Computed values

[harmonic transition-state theory on RPBE//rev-vdW-DF2] BHN(C(CH3)(NCH3))(CH3)* + H* formation from BH2N(C(CH3)(NCH3))(CH3)* on a (111)-oriented Rh surface (remark: a lower, chelated state may have been missed): base-10 logarithm of the forward reaction rate constant in s⁻¹ at 200 °C = 12.1, base-10 logarithm of the forward reaction rate constant in s⁻¹ at 300 °C = 12.2, base-10 logarithm of the forward reaction rate constant in s⁻¹ at 400 °C = 12.3
[harmonic transition-state theory on r2SCAN+rVV10//rev-vdW-DF2] the reaction Ru(EtCp)(dmpd)* + O* → Ru(EtCp)* + CH3C(CH2)CHC(CH3)CH2O* on Ru(0001) precovered with 5.0 O per nm², 1.59 nm² cell, dmpd: 2,4-dimethylpentadienyl (remark: the same calculation in rev-vdW-DF2 missed its lab check on clean surfaces' barriers; the path may rise further; only an estimate, as no saddle converged; may be too fast, as any rise to the separated fragments isn't counted): log10 of the forward reaction rate per site in s⁻¹ at unit coverages and 200 °C = -19.9, log10 of the forward reaction rate per site in s⁻¹ at unit coverages and 300 °C = -14.1, log10 of the forward reaction rate per site in s⁻¹ at unit coverages and 400 °C = -10.1
[harmonic transition-state theory on r2SCAN+rVV10//rev-vdW-DF2] reaction Mo(CH2CHCH2)Cp(CO)2* → Mo(CH2CHCH2)(CO)2* + (Cp)* on Mo(110) precovered with 9.1 NH per nm², supercell area of 1.75 nm² (remark: the same calculation in rev-vdW-DF2 missed its lab check on clean surfaces' barriers; the layer has a lower arrangement that the search missed; the layer rearranges into a higher form than its reference, and a lower one may exist; a lower path may have been missed; may be too fast, as any rise to the separated fragments isn't counted; DFT didn't follow the whole path): base-10 logarithm of the forward reaction rate constant in s⁻¹ at 200 °C = -17.1, base-10 logarithm of the forward reaction rate constant in s⁻¹ at 300 °C = -11.6, base-10 logarithm of the forward reaction rate constant in s⁻¹ at 400 °C = -7.8, log10 γ (reaction probability per gas-phase collision with the surface, no blocking by the layer, 300 °C) = -1.0
[harmonic transition-state theory on r2SCAN+rVV10//rev-vdW-DF2] reaction Ir(cod)(Cp)* + O* → Ir(cod)* + cyclo[CH(O)CHCHCHCH]* on Ir(211) precovered with 7.7 O per nm², 1.82 nm² cell, cod: 1,5-cyclooctadiene (remark: the same calculation in rev-vdW-DF2 missed its lab check on clean surfaces' barriers; the path may rise further; the barrier may be too low, as DFT didn't follow the whole path; only an estimate, as no saddle converged; may be too fast, as any rise to the separated fragments isn't counted): log10 of the forward reaction rate per site in s⁻¹ at unit coverages and 200 °C = -3.3, log10 of the forward reaction rate per site in s⁻¹ at unit coverages and 300 °C = -0.4, log10 of the forward reaction rate per site in s⁻¹ at unit coverages and 400 °C = 1.6
[harmonic transition-state theory on r2SCAN+rVV10//rev-vdW-DF2] the reaction CHOH* → HCO* + H* on Al/Cu-terminated θ-CuAl2(101) (remark: the same calculation in rev-vdW-DF2 missed its lab check on barriers): base-10 logarithm of the forward reaction rate constant in s⁻¹ at 200 °C = 5.4, base-10 logarithm of the forward reaction rate constant in s⁻¹ at 300 °C = 6.8, base-10 logarithm of the forward reaction rate constant in s⁻¹ at 400 °C = 7.7
[harmonic transition-state theory on RPBE//rev-vdW-DF2] the reaction SiH3Cl* → SiH2Cl* + H* on Si-terminated tetragonal MoSi2(112) precovered with 5.6 I per nm², 1.24 nm² cell (remark: the surface itself rearranges; the layer rearranges into a higher form than its reference, and a lower one may exist; the search may have missed a lower arrangement of the layer): base-10 logarithm of the forward reaction rate constant in s⁻¹ at 200 °C = -12.3, base-10 logarithm of the forward reaction rate constant in s⁻¹ at 300 °C = -8.2, base-10 logarithm of the forward reaction rate constant in s⁻¹ at 400 °C = -5.3, log10 γ (reaction probability per gas-phase collision with the surface, no blocking by the layer, 300 °C) = -24.1
[harmonic transition-state theory on r2SCAN+rVV10//rev-vdW-DF2] CH2CCHCO* dissociation to CHCCHCO* + H* on the RuAl(110) surface exposing both Al and Ru (remark: the same calculation in rev-vdW-DF2 missed its lab check on barriers; the slab's lower magnetic state isn't used): base-10 logarithm of the forward reaction rate constant in s⁻¹ at 200 °C = 13.0, base-10 logarithm of the forward reaction rate constant in s⁻¹ at 300 °C = 13.1, base-10 logarithm of the forward reaction rate constant in s⁻¹ at 400 °C = 13.1, log10 of the backward rate constant in site⁻¹ s⁻¹ at 300 °C and unit coverages = 6.1
[harmonic transition-state theory on r2SCAN+rVV10//rev-vdW-DF2] AlF2* → AlF* + F* on D0₂₃-ZrAl3(110), Al-terminated (remark: the same calculation in rev-vdW-DF2 missed its lab check on barriers): base-10 logarithm of the forward reaction rate constant in s⁻¹ at 200 °C = 6.3, base-10 logarithm of the forward reaction rate constant in s⁻¹ at 300 °C = 7.5, base-10 logarithm of the forward reaction rate constant in s⁻¹ at 400 °C = 8.3, log10 of the backward rate constant in site⁻¹ s⁻¹ at 300 °C and unit coverages = 9.6
[harmonic transition-state theory on optB88-vdW//rev-vdW-DF2] the reaction Si2Cl6* → SiCl2SiCl3* + Cl* on Si-terminated CoSi2(111) precovered with 3.4 (Cp) per nm², 1.49 nm² cell (remark: the same calculation in rev-vdW-DF2 missed its lab check on clean surfaces' barriers; the surface itself rearranges; the search may have missed a lower arrangement of the layer; the barrier may be too low, as DFT didn't follow the whole path; may be too fast, as any rise to the separated fragments isn't counted): base-10 logarithm of the forward reaction rate constant in s⁻¹ at 200 °C = -0.2, base-10 logarithm of the forward reaction rate constant in s⁻¹ at 300 °C = 2.2, base-10 logarithm of the forward reaction rate constant in s⁻¹ at 400 °C = 3.8, log10 γ (reaction probability per gas-phase collision with the surface, no blocking by the layer, 300 °C) = -8.5